β-phase Si3N4 (0001) surface with areal densities of 6.0 NH2/nm² and 6.0 NH/nm², band of the antisymmetric Si-N stretch of N bonded to Hf and two Si (one mode per cell) at the reacting site after the step N-HfCl3* + NH3 → N-HfCl2(NH2)* + HCl (earlier: HfCl4 binds at N-H and loses Cl as HCl), 1.5 nm² cell
functional: rev-vdW-DF2
remark: such values missed their lab check in r2SCAN+rVV10; the product may have lower forms
harmonic wavenumber: 1034 cm-1

substitution of CH4N2S for H2O in aqueous [Zn(H2O)6]²⁺ to form [Zn(CH4N2S)(H2O)5]²⁺, ligand, in any protonation state: thiourea
functional: LC-ωPBE-D3(BJ)/SMD//B3LYP-D4 with no outer waters
remark: the same calculation in ωB97M-V/SMD missed its lab check; the method's mean absolute error on like measurements is 8.8 log units
log10 of the binding constant at 25 °C: 0.8

3C-silicon carbide, Gd replacing Si (Gd_Si), charge -1
functional: r2SCAN
distance from Gd to C (the 4 nearest C): 2.22 Å
stretching force constant between Gd and C (the 4 nearest C): 12.8 eV/Å²

one Li atom on free-standing pristine monolayer 1H-MoS2
functional: HSE06+rVV10 on r2SCAN+rVV10 geometries
remark: not checked against measurements
barrier to pass through the sheet from where it lands: 3.94 eV

180° domain wall on the (10-10) plane in wurtzite GaP, the zigzag inversion boundary IDB*, at -3% biaxial strain across the polar axis
functional: LDA on r2SCAN+rVV10 geometries
remark: not checked against measurements
wall energy: 306 mJ/m²
barrier for the whole wall to move one step: 619.4 mJ/m²

Ruddlesden-Popper Sr5Ti4O13, (001) film at -2% biaxial strain, space group Ccce, the ideal Ruddlesden-Popper cell's axes a ≤ b, single domain at 0 K and fixed strain
functional: PBEsol
remark: the same calculation in r2SCAN+rVV10 missed its lab check
permittivity between fields of ±1 MV/cm (normal to the film): 76.9
polarization induced by 1 MV/cm (normal to the film): 6.72 μC/cm²
energy density stored at 1 MV/cm (normal to the film): 3.30 J/cm³

bare Si(100) in the p(2×2) buckled-dimer reconstruction, O atom (in C5MoO5; bonded to C; O-C 1.14 Å) of reacted Mo(CO)6 (split into C5MoO5 (on Si) and CO (on Si)), coverage 0.85 per nm²
functional: r2SCAN ΔSCF on r2SCAN+rVV10 geometries
remark: not checked against measurements; other products may be lower; less sure, as electrons probably drifted into a level that the hole pulls down
core-level O 1s binding-energy shift (relative to O bonded to C in gaseous hexacarbonylmolybdenum): -1.11 eV
final-state (screening) part of the O 1s shift (relative to O bonded to C in gaseous hexacarbonylmolybdenum): -1.64 eV

C (Fd-3m), interstitial Si, neutral, 2 unpaired electrons
functional: PBEsol (partly with r2SCAN force constants) + T-matrix and Boltzmann transport
remark: the same calculation in r2SCAN missed its lab check; leaves out scattering by the defect's spin or reorientation; from a small supercell, whose images affect the defect strongly
threshold defect concentration (lowering the lattice thermal conductivity at 300 K by 10%): 1.3e+18 cm⁻³
threshold defect concentration (lowering the lattice thermal conductivity at 300 K by 50%): 1.9e+19 cm⁻³

amorphous SiO2 surface bearing 4.1 OH groups per nm², reaction O-H* + HfCl4 → O-HfCl3* + HCl at a full inhibitor layer of trimethoxy(phenyl)silane (bound by SiPh(OMe)3 + H* → SiC8H11O2* + CH4O; 2.1 per nm²), 1.45 nm² cell
functional: r2SCAN+rVV10
remark: not checked against measurements; one patch of a glass that a learned potential made; the slab has a lower form
transition-state energy (relative to the separated reactants): -0.76 eV
activation barrier (from the adsorbed state): 0.70 eV
shift of the transition-state energy by the inhibitor (inhibited less uninhibited surface, each at its best site): -0.03 eV
reaction energy (from the separated reactants to the adsorbed products): -0.96 eV
reaction energy (from the separated reactants to the separated products): -0.59 eV

clean Cu(111) single-crystal surface, ordered monolayer of the carboxylic acid C9H18O2 (R-COOH → RCOO* + ½ H2, R = octyl)
functional: rev-vdW-DF2
remark: this kind of calculation missed its lab check
packing density with the lowest energy per molecule (out of 3.64, 4.55 and 5.21): 4.55 molecules/nm²

wz-Al0.67Sc0.33N with a cation-site La concentration of 8.33%, (0001) film at +3% biaxial strain, one quasi-random Al28Sc16La4N48 cell, uniform polarization reversal through the layered hexagonal structure
functional: HSE06 on r2SCAN+rVV10 geometries
computed band gap (at the transition state): 2.17 eV

clean (110) facet of W, (cyclopentadienyl)tris(dimethylamido)hafnium adsorbed on a full inhibitor layer of CF3COOH (bound by CF3COOH → C2OF3* + O* + ½ H2; 3.4 per nm²), 1.48 nm² cell, gas at 10 Pa
functional: transition-state theory on r2SCAN+rVV10
remark: not checked against measurements; the adsorbed precursor is ionized, so this holds only at about one per cell; with estimated vibrations
log10 of the equilibrium fractional coverage by the intact molecule, ignoring reactions (250 °C): -3.5

a free-standing (011) film of 8 cation layers cut from polar orthorhombic (Pca21) HfO2, polar axis c, with 1 × (3 O replaced by 2 N) on each face per 37 Å² cell
functional: r2SCAN+rVV10
remark: not checked against measurements; rough
energy of a triplet state above the singlet: 3.9 eV

Ir self-diffusion in bulk Ir
functional: r2SCAN
remark: this method missed its lab check
migration barrier of the Ir vacancy: 2.66 eV
migration barrier of the Ir self-interstitial: 0.09 eV

low-density amorphous InGaZnO4 (5.24 g/cm³), O atom (bonded to 1 In, 1 Ga and 1 Zn; 3.47 Å from the defect) at an O vacancy holding two H (charge +2; as one H on metal and a hydroxyl; the missing O was bonded to 1 In, 1 Ga and 1 Zn; nearest metals Ga at 1.6 Å, Zn at 2.0 Å, Zn at 3.0 Å, In at 3.0 Å and In at 3.6 Å)
functional: r2SCAN
remark: such values missed their lab check; a learned potential made the glass
quadrupole coupling C_Q of ¹⁷O: 5.21 MHz
field-gradient asymmetry η: 0.12

antipolar orthorhombic (Pbca) HfO2 with La on 6.25% of the cation sites, Ce on 3.12% of the cation sites and compensating vacancies on 1.56% of the O sites, stress-free, one quasi-random Hf29La2CeO63 cell
functional: HSE06 on r2SCAN+rVV10 geometries
remark: not checked against measurements
highest filled level relative to the polar Pca21 phase's (aligned at the anions): -0.07 eV
lowest empty level relative to the polar Pca21 phase's (aligned at the anions): -0.02 eV

an extra La atom in amorphous AlN, charge +1, mean over cells' lowest sites
functional: r2SCAN
remark: a learned potential made the glass
net spin moment: 0 μB

gaseous CuCp(C2Me2), name: (2-butyne)(cyclopentadienyl)copper
functional: ωB97M-V//ωB97X-D3(BJ)
change in the cation's energy on relaxing from the neutral's geometry: -0.11 eV

LuPt (Pnma, No. 62), r2SCAN structure, axes b < c < a
functional: r2SCAN with spin–orbit coupling
ballistic conductance per area (across the (001) plane): 0.350 ×10¹⁵ S/m²
ballistic conductance per area (across the (100) plane): 0.445 ×10¹⁵ S/m²
ballistic conductance per area (across the (010) plane): 0.523 ×10¹⁵ S/m²
ballistic conductance per area (across the (110) plane): 0.508 ×10¹⁵ S/m²
ballistic conductance per area (across the (101) plane): 0.385 ×10¹⁵ S/m²
ballistic conductance per area (across the (011) plane): 0.451 ×10¹⁵ S/m²

interstitial O near the a-Al2O3/a-InGaZn4O7 interface, 5.4 Å into the amorphous Al2O3 from interface 2, bonded to 1 O at charge +2, bonded to 4 Al at charge -2
functional: HSE06
remark: one site in one model; its depth differs with its charge
net spin moment (charge state -1): 1 μB
length of the O atom's shortest bond, to Al (charge state -1): 1.874 Å
intrinsic atomic orbital (IAO) charge of the O atom (charge state -1): -0.62 e
largest Hirshfeld spin of one atom, on O (charge state -1): 0.54 μB

P21/c HfO2 with 3.12% of the cations replaced by Sr, charge-balanced by O vacancies at 1.56% site concentration, clamped to the polar phase's (001) plane at -2% biaxial strain, in its own lowest orientation, one quasi-random Hf31SrO63 cell
functional: r2SCAN+rVV10
remark: not checked against measurements
shortest edge of the pseudocubic cell: 4.922 Å
middle edge of the pseudocubic cell: 5.138 Å
longest edge of the pseudocubic cell: 5.342 Å

reaction TaCl3Br(g) → TaCl3(g) + Br(g)
functional: CCSD(T)//ωB97X-D3(BJ)
remark: not checked against measurements; a ground state's spin is unsure
bond dissociation energy at 0 K: 3.60 eV

La7Pt3 (P63mc, No. 186), r2SCAN structure
functional: PBEsol + Boltzmann transport with a constant relaxation time
remark: the same calculation in r2SCAN missed its lab check on Hall coefficients for a constant mean free path; the mean Hall coefficient's sign depends on the scattering that is assumed
ordinary weak-field Hall coefficient at 295 K (negative if electron-like) (field along a): 6.13 ×10⁻¹⁰ m³/C
ordinary weak-field Hall coefficient at 295 K (negative if electron-like) (field along c): -10.2 ×10⁻¹⁰ m³/C
ordinary weak-field Hall coefficient at 295 K (negative if electron-like) (averaged over directions): 0.690 ×10⁻¹⁰ m³/C

uncovered (111) face of rhodium, surface Rh atom (bonded to 9 Rh, and to Cl and Nb of the adsorbate; 0.2 Å above the adsorbate-free surface's top heavy atom; one of 2 alike) beside intact adsorbed NbCl5, coverage 1.01 per nm²
functional: r2SCAN+rVV10
remark: at best metastable, as a reacted form is lower
shortest bond length Rh-Rh: 2.65 Å
longest bond length Rh-Rh: 2.81 Å
bond length Rh-Cl (to the adsorbate): 2.38 Å
bond length Rh-Nb (to the adsorbate): 2.81 Å